Calculated properties

crystal  symmetry  method  modulus of elasticity in shear [GPa]  Young modulus [GPa]
W₂Ir₂PtB₅  Imm2  r2SCAN meta-GGA  163  416
α-zinc orthovanadate  -  r2SCAN+rVV10  55  145